reaction CH3OH* + F* → CH3O* + HF* on the Ru(0001) surface; RPBE//rev-vdW-DF2 (remark: a lower minimum lies just before the saddle); activation barrier from the separately adsorbed reactants 0.23 eV